DFT results

Crystal, Space group, Theory, Volume per atom [Å³ per atom]
intermetallic Au6Zn3Ga, P21/m, r²SCAN, 17
intermetallic Y2Ir2In, Immm, r²SCAN, 21
lanthanum rhodium nitride (LaRhN), P42/mmc, r²SCAN, 18
BaMg2CrH8, P-3m1, r²SCAN, 11